Simulation summary

PBEsol run on WMnFeZn (F4̄3m, #216) finished: density of states within about 0.2 eV of the Fermi level = 0.919 states/eV per atom, mean Fermi velocity = 1.848 10⁵ m/s, spin polarisation near the Fermi level = -74.42 %, shear modulus (Hill average) = 113.4 GPa, Young's modulus (Hill average) = 296.8 GPa, elastic constant C11 = 353.0 GPa
r²SCAN run on ordered Mg₀.₇₅Cd₀.₂₅F₂ (Cmmm, #65), -1.5% biaxial strain in the (100) plane (remark: doubtful) finished: hole mass (harmonic mean over directions) = 1.569 m_e
r2SCAN+SOC run on MnCo (P4/mmm, #123) (remark: not the ground state; doubtful) finished: magnetic moment = 0.65 μB/atom
LAK run on AgCu₂Cl₄ (P4̄2m, #111), at 4 GPa finished: theoretical band gap = 0.00 eV
HISS run on C₅H₅NS₃ (P1̄, #2) finished: electron effective mass = 1.02 m_e
LDA run on PdSi₂ (I4/mmm, #139) (remark: doubtful: it includes the strain energy of another functional's geometry) finished: energy relative to the C2/m structure = 232.2 meV/atom
optB88-vdW run on SrRh₄P₃ (P4/mmm, #123), +3.6% shear strain between [110] and [001] finished: density of states within about 0.2 eV of the Fermi level = 0.361 states/eV per atom
mBEEF run on BaAu₂GeS₂Se₂ (P2₁2₁2, #18), on the lattice of SrAu2GeS2Se2 finished: hole mass (harmonic mean over directions) = 0.677 m_e